DFT results

Y4InSnC2 (P-6m2, no. 187)
functional: PBEsol
density of states within about 0.2 eV of the Fermi level: 0.624 states/eV per atom
shear modulus (Hill average): 42.53 GPa
Young's modulus (Hill average): 107.8 GPa
elastic constant C11: 139.4 GPa
elastic constant C12: 52.99 GPa
elastic constant C13: 40.74 GPa

ScV4Ru5 (P4/mmm, no. 123), (110) surface plane, 4.2 Å thin film
functional: HISS
density of states within about 0.2 eV of the Fermi level: 0.630 states/eV per atom

Rb2LaOsO6 (Fm-3m), (110) surface, 9.0 Å film
functional: HSE12s
density of states within about 0.2 eV of the Fermi level: 0.309 states/eV per atom

SrMg2InSn (I4mm, no. 107), (100) surface plane, 9.3 Å thin film
functional: r2SCAN+SOC
remark: doubtful
density of states within about 0.2 eV of the Fermi level: 0.328 states/eV per atom

MgNiP (P4/nmm, no. 129), (100) surface plane, 9.4 Å thin film
functional: HSE06
density of states within about 0.2 eV of the Fermi level: 0.380 states/eV per atom

Nb3B2 (P4/mbm, no. 127), (101) surface plane, 8.7 Å thin film
functional: BEEF-vdW
density of states within about 0.2 eV of the Fermi level: 0.592 states/eV per atom

Ni5Al3 (Pbam, no. 55), (100) surface plane, 9.9 Å thin film
functional: r2SCAN-L
density of states within about 0.2 eV of the Fermi level: 0.556 states/eV per atom

Nb7Ru (I4/mmm, no. 139), (100) surface plane, 9.1 Å thin film
functional: PBEsol
density of states within about 0.2 eV of the Fermi level: 0.965 states/eV per atom

Cr2CoGe (F-43m)
functional: PBEsol
remark: doubtful
density of states within about 0.2 eV of the Fermi level: 0.980 states/eV per atom
mean Fermi velocity: 1.576 10⁵ m/s
spin polarisation near the Fermi level: 85.13 %
shear modulus (Hill average): 67.98 GPa
Young's modulus (Hill average): 183.4 GPa
elastic constant C11: 264.2 GPa

Cu5In (P-62m), (10-10) surface, 15.9 Å film
functional: HSE06
density of states within about 0.2 eV of the Fermi level: 0.247 states/eV per atom

Pd8AuIn2 (C2/m), (001) surface, 6.0 Å film
functional: PBEsol
density of states within about 0.2 eV of the Fermi level: 0.784 states/eV per atom

CoAlGe (P4/nmm), (100) surface, 7.8 Å film
functional: r²SCAN
density of states within about 0.2 eV of the Fermi level: 0.559 states/eV per atom
spin polarisation near the Fermi level: -10.46 %
largest spin moment on one atom: 0.279 μB

Mo3CoNi2Si3 (Imm2), (100) surface, 7.4 Å film
functional: PBEsol
density of states within about 0.2 eV of the Fermi level: 0.862 states/eV per atom

Ni2InSn2, (100)-oriented film, ~9 Å slab cut parallel to {100} of the tetragonal parent structure, with Sb occupying the outermost Sn sites
functional: PBEsol
remark: doubtful
density of states within about 0.2 eV of the Fermi level: 0.538 states/eV per atom

Rh2InP (Pmmn)
functional: PBEsol
density of states within about 0.2 eV of the Fermi level: 0.293 states/eV per atom
shear modulus (Hill average): 69.87 GPa
Young's modulus (Hill average): 183.4 GPa
Poisson's ratio (Hill average): 0.312
longitudinal speed of sound in a polycrystal: 5.311 km/s
transverse speed of sound in a polycrystal: 2.774 km/s

Ba2TaAs3, (100)-oriented film, ~13 Å thick, indexed on the ordered crystal's axes
functional: r²SCAN
remark: doubtful
density of states within about 0.2 eV of the Fermi level: 0.278 states/eV per atom

Ta4WMn5 (P4/mmm)
functional: HSE12
density of states within about 0.2 eV of the Fermi level: 0.199 states/eV per atom

Hf5Ru6Sn (Immm), (001) surface, 20.4 Å film
functional: HSE06
density of states within about 0.2 eV of the Fermi level: 0.234 states/eV per atom

SrRh2Sn2 (P4/nmm), (100) surface, 6.8 Å film
functional: PBEsol
density of states within about 0.2 eV of the Fermi level: 0.614 states/eV per atom

La6C2N (C2/m, no. 12), (010) surface plane, 5.5 Å thin film
functional: PBEsol
density of states within about 0.2 eV of the Fermi level: 1.177 states/eV per atom

Ba2Pt (R-3m, no. 166), (11-20) surface plane, 11.3 Å thin film
functional: PBEsol
density of states within about 0.2 eV of the Fermi level: 0.672 states/eV per atom

L21 ScPd2In, (110) surface plane, 6.9 Å thin film
functional: WC
density of states within about 0.2 eV of the Fermi level: 0.661 states/eV per atom

NiAg2Cu4 (R3m, no. 160), (11-20) surface plane, 4.0 Å thin film
functional: r²SCAN
remark: doubtful
density of states within about 0.2 eV of the Fermi level: 0.362 states/eV per atom
spin polarisation near the Fermi level: -30.43 %

NbSnSe4 (C2/m, no. 12), two-dimensional structure, 2-layer slab
functional: r2SCAN+D3(BJ)
density of states within about 0.2 eV of the Fermi level: 0.431 states/eV per atom